DFT results

Be₁₆Mg₇N₁₅ in P1̄; SCAN; mass density 3.04 g/cm^3
Al₄V in Cmcm; r²SCAN; mass density 3.56 g/cm^3; cohesive energy (E_coh) 3.98 eV/atom
InScTe₃ in Pnma; r²SCAN; mass density 5.09 g/cm^3; cohesive energy (E_coh) 3.60 eV/atom
SnPbGe₂Se₄ in Pm; r²SCAN; mass density 6.04 g/cm^3; ΔE vs. competing phases 53 meV/atom; cohesive energy (E_coh) 3.35 eV/atom
V₂Si₄O₁₃ in C2; r²SCAN+U; mass density 2.38 g/cm^3; ΔE vs. competing phases 39 meV/atom
lonsdaleite Si; r²SCAN; mass density 2.32 g/cm^3; ΔE vs. competing phases 13 meV/atom; cohesive energy (E_coh) 4.66 eV/atom [experimental value: Si (diamond, Fd-3m): cohesive energy 4.66 eV per atom (0 K); Si (phase not stated): density 2.33 g/cm³ (p+ diffused layer)]
SmSe₂S in Cmcm; r²SCAN+rVV10; mass density 6.21 g/cm^3; ΔE vs. competing phases -12 meV/atom; D(E_F) 0.16 per eV per atom
Pd₂Nb in Immm; r²SCAN; mass density 10.87 g/cm^3; ΔE vs. competing phases -34 meV/atom; cohesive energy (E_coh) 5.31 eV/atom; D(E_F) 0.58 per eV per atom
La3ScSb5 in P63/mcm; r²SCAN+rVV10; mass density 6.92 g/cm^3; ΔE vs. competing phases -1 meV/atom; cohesive energy (E_coh) 4.69 eV/atom; D(E_F) 0.29 per eV per atom
SnAs₂O₆ in P3̄1m; r²SCAN; mass density 5.42 g/cm^3; ΔE vs. competing phases 170 meV/atom; cohesive energy (E_coh) 4.20 eV/atom
Ta₆NaC₆ in I4/mmm; r²SCAN; mass density 12.11 g/cm^3; ΔE vs. competing phases 84 meV/atom; cohesive energy (E_coh) 7.82 eV/atom; D(E_F) 0.30 per eV per atom
B1 SrO; r²SCAN+rVV10; mass density 5.07 g/cm^3; ΔE vs. competing phases -847 meV/atom; cohesive energy (E_coh) 5.44 eV/atom [experimental value: density 5.05 g/cm³ (cubic), cohesive energy 5.19 eV per atom]
Mo₃Nb₂O₁₄ in Imm2; r²SCAN+rVV10; mass density 4.61 g/cm^3; ΔE vs. competing phases 34 meV/atom; cohesive energy (E_coh) 6.13 eV/atom
MnMg₄Ge₃O₁₂ in R3̄; r²SCAN+U; mass density 4.81 g/cm^3; ΔE vs. competing phases 7 meV/atom
WTa₂CsTeSe₃S₂ in Amm2; r²SCAN; mass density 6.51 g/cm^3; ΔE vs. competing phases 10 meV/atom; cohesive energy (E_coh) 5.04 eV/atom; D(E_F) 0.36 per eV per atom
Ni₂Fe₃Mn₃Zr₄ in R3̄m; r²SCAN; mass density 7.41 g/cm^3; ΔE vs. competing phases 57 meV/atom; cohesive energy (E_coh) 4.85 eV/atom; D(E_F) 0.84 per eV per atom